First-principles data

C3H9F5OSiTe [P21/c] by r2SCAN+rVV10 => energy above the hull (EAH) 339 meV/atom, E_coh per atom 3.90 eV/atom, density ρ 2.38 g/cm^3, energy of formation including the spin-orbit interaction -0.954 eV/atom
intermetallic BaSrSn4 [P2/m, no. 10], 119Sn Mössbauer spectrum by r2SCAN => average Mössbauer isomer shift (IS) referenced to CaSnO3 or SnO2 2.14 mm/s
K2CdZr(C2O4)4·8H2O [I-4, no. 82] by r2SCAN+rVV10 => single-crystal elastic constant C11 90.9 GPa, single-crystal elastic constant C12 26.6 GPa, single-crystal elastic constant C13 18.7 GPa, single-crystal elastic constant C33 43.5 GPa, single-crystal elastic constant C44 13.0 GPa, single-crystal elastic constant C66 0.1 GPa
molybdenum chromium gallium carbide (Mo3CrGa2C2) [P3m1, no. 156] by r2SCAN => average Bader volume of Mo 13.8 Å3, average Bader volume of Cr 9.9 Å3, average Bader volume of Ga 16.6 Å3, average Bader volume of C 9.4 Å3